Simulation summary

At the TASK level, a regular Si atom (as a self-trapping site) near the interface of SiO2 on Si3N4 (interface 1, depth 2.4 Å into a-Si3N4, 4 nitrogen neighbors) (remark: one site in one model; shallow levels aren't counted) shows a preferred charge state for a Fermi level at the valence band top of amorphous Si3N4 of 0.00 e and a most stable charge state when E_F lies at the CBM of a-Si3N4 of -2 e.